{"formula": "Hf₆Al₂CN", "sg": "C2/m, No. 12", "case": "neutral Al-on-Hf antisite defect (next to 1 C and 1 N), 30-atom cell", "xc": "PBE", "N(E) within ~0.4 eV of EF [states/eV per atom]": 0.541}
{"formula": "hcp Cd", "sg": "P63/mmc", "case": "Mg substituting for Cd, under +2% of biaxial strain in the (0001) plane, 1 in 36", "xc": "r²SCAN+rVV10", "remark": "doubtful: it includes the strain energy of another functional's geometry", "substitution energy E_sub [eV]": -0.27}
{"formula": "monoclinic ZrO2", "sg": "P21/c", "case": "Nb substituting for Zr, 12.5% Nb", "xc": "PBE", "total spin moment ms of the cell [Bohr magnetons]": 1}
{"formula": "(11-20) Li₃LaCSe surface", "sg": "P3m1, No. 156", "case": "6.1 Å film", "xc": "PBEsol", "VBM depth below vacuum [eV]": 3.20}
{"formula": "(110) ScTaGa₂As₂ surface", "sg": "F222, No. 22", "case": "4.4 Å film", "xc": "PBE+rVV10L", "remark": "doubtful: it includes the strain energy of another functional's geometry", "E_surf [J m⁻²]": 0.94}
{"formula": "(110) Ba₂CaMoO₆ surface", "sg": "Fm-3m, No. 225", "case": "6.0 Å film", "xc": "PET-MAD-S 1.6+D3(BJ) (machine-learned potential)", "E_surf [J m⁻²]": 1.22}
{"formula": "(110) silicon diselenide surface", "sg": "I-42d, No. 122", "case": "10.6 Å film", "xc": "r²SCAN", "remark": "doubtful: it includes the strain energy of another functional's geometry", "E_surf [J m⁻²]": 0.52}
{"formula": "delafossite LuAgO₂", "sg": "R-3m, No. 166", "case": "Pb substitutional on Ag, 1 in 7", "xc": "PBEsol", "calculated maximum gap around the Fermi energy [eV]": 1.672, "calculated gap between the highest occupied and lowest unoccupied levels [eV]": 0.000}
{"formula": "BaCuP", "sg": "P6₃/mmc, No. 194", "case": "neutral Ba vacancy, 24-atom cell", "xc": "LDA", "remark": "doubtful: the average over energy may be far from the value at the Fermi level itself, and can even change the other way", "N(E) within ~0.4 eV of EF [states/eV per atom]": 0.276}
{"formula": "NbWS₄", "sg": "Cm, No. 8", "xc": "PBE+D3(BJ)", "average volume per atom [Å3/atom]": 17.8}
{"formula": "SnSTe", "sg": "P3m1, No. 156", "case": "neutral H interstitial, 24-atom cell", "xc": "LDA", "N(E) within ~0.4 eV of EF [states/eV per atom]": 0.400}
{"formula": "Ag3In", "sg": "C2/m", "case": "Pb substituting for In, 16.7% Pb", "xc": "r²SCAN", "N(E) within ~0.4 eV of EF [states/eV per atom]": 0.272}